Formula & Case & Functional & Shift of the vacuum level by the adsorbate (relative to the adsorbate-free surface) [eV] \\
\hline
hydroxylated (001) face of monoclinic-phase HfO₂ bearing 7.6 bridging OH groups per square nanometer & intact adsorbed EtOH, areal coverage of 0.95 per square nanometer & r2SCAN on r2SCAN+rVV10 geometries & -0.64 \\